Simulation summary

Within rev-vdW-DF2, the band of the Si-O stretch of OH bonded to Hf and Si (one mode per cell) at the reacting site before the step O-Hf(OMe)3* + H2S → O-Hf(OMe)2(SH)* + MeOH (earlier: Hf(OMe)4 monomer binds at O-H and loses OMe as MeOH) on (101)-oriented alpha-cristobalite SiO$_2$ with 4.9 Q3 Si-OH surface sites per nm² (1.6 nm² surface cell) (remark: such values missed their lab check in r2SCAN+rVV10) is found to have a harmonic wavenumber of 821 cm-1.